Simulation summary

dielectric-dependent r2SCAN hybrid on r2SCAN geometries gives Mn on an interstitial site at the 90° Lomer dislocation in Si in Fd-3m, #227 (Burgers vector 1/2⟨110⟩, line along ⟨110⟩, glide plane (001), core structure: 5/7 ring, one defect per 15.4 Å of line) (remark: the same calculation in r2SCAN missed its lab check; may be much too strong, as the cell's other dislocations add to the shear; the crystal between the cell's cores is strongly sheared) a defect–dislocation interaction energy at E_F = E_g/2 above the VBM, attraction counted as positive, charge 0 at the core and +1 in bulk of 0.68 eV. HSE06 on r2SCAN geometries gives Ta on Si's site at the threading edge (a-type) dislocation in SiC in P63mc (4H polytype, Burgers vector 1/3⟨11-20⟩, line along [0001], glide plane (1-100), lowest core structure found, one defect per 10.1 Å of line) (remark: the same calculation in r2SCAN missed its lab check in Si; may not be converged with the cell's size; a better reconstructed core would probably bind less) a defect–dislocation interaction energy at E_F = E_g/2 above the VBM, attraction counted as positive, charge 0 at the core and +1 in bulk of 3.50 eV, a segregation energy to the dislocation for charge state +1, sign chosen so that positive means attraction of 3.14 eV and a segregation energy to the dislocation for charge state 0, sign chosen so that positive means attraction of 4.44 eV.